Calculated properties

compound & symmetry & system & method & remark & result \\
\hline
ZnLa$_{6}$Ge$_{2}$S$_{14}$ & P3, #143 & - & r²SCAN & without LO-TO splitting & highest phonon wavenumber at q = 0 (without LO–TO splitting) 426 cm⁻¹ \\
Zr$_{4}$Sr$_{3}$BaO$_{12}$ & Pm, #6 & holes in the valence band & r2SCAN+SOC & - & thermoelectric power (TEP) at 300 K with doping of 1e+18 per cubic centimetre 769 μV K⁻¹; thermoelectric power (TEP) at 300 K with doping of 1e+19 per cubic centimetre 571 μV K⁻¹; thermoelectric power (TEP) at 300 K with doping of 1e+20 per cubic centimetre 374 μV K⁻¹; thermoelectric power (TEP) at 300 K with doping of 1e+21 per cubic centimetre 188 μV K⁻¹ \\
Zn2SnGeN4 & I-4 & - & r²SCAN & signs depend on the cell's orientation & e$_{14}$ -0.49 C/m2; e$_{15}$ -0.07 C/m2; e$_{31}$ -0.07 C/m2; e$_{36}$ -0.43 C/m2 \\
La$_{2}$OTe$_{2}$ & Ibam, #72 & at 600 kelvin & r2SCAN+rVV10 & - & κ$_{L}$ along a 0.98 W/m-K; lattice thermal conductivity κ$_{l}$ in the b direction 0.93 W/m-K; lattice thermal conductivity along the c axis 1.8 W/m-K \\